Calculated properties

[binary-encounter-Bethe (BEB) theory on Hartree-Fock orbitals with an ωB97M-V threshold] gaseous SiF3(iPr-amd), name: (N,N'-diisopropylacetamidinato)trifluorosilane (remark: this method missed its lab check): total electron ionization (EI) cross-section maximum = 27.2 Å²
[binary-encounter-Bethe (BEB) theory on Hartree-Fock orbitals with an ωB97M-V threshold] gaseous MgPh2, name: diphenylmagnesium (remark: this method missed its lab check): total electron ionization (EI) cross-section maximum = 29.0 Å²
[binary-encounter-Bethe (BEB) theory on G0W0 levels//ωB97X-D3(BJ)] gaseous CH3CF3, name: 1,1,1-trifluoroethane (remark: this method missed its lab check): total electron ionization (EI) cross-section maximum = 7.69 Å²
[binary-encounter-Bethe (BEB) theory on Hartree-Fock orbitals with an ωB97M-V threshold] gaseous Co(MeCp)(C4H6), name: (butadiene)(methylcyclopentadienyl)cobalt (remark: not checked against measurements; its ionization threshold is unsure): total electron ionization (EI) cross-section maximum = 25.2 Å², electron energy at which the ionization cross section peaks = 83 eV